Ba2MnSe2F2 (space group P-4m2)
functional: DFT-r2SCAN
K/μ: 1.95
longitudinal sound velocity: 4.04 km s⁻¹
transverse sound velocity: 2.23 km s⁻¹
vm: 2.48 km s⁻¹
Debye characteristic temperature: 256 K
κ_min: 0.57 W/m·K

Ba3Al2Ge4 (space group C2/m)
functional: DFT-r2SCAN
remark: metallic, and in good metals electrons carry most of the heat
K/μ: 1.41
longitudinal sound velocity: 4.19 km s⁻¹
transverse sound velocity: 2.53 km s⁻¹
vm: 2.80 km s⁻¹
Debye characteristic temperature: 277 K
κ_min: 0.57 W/m·K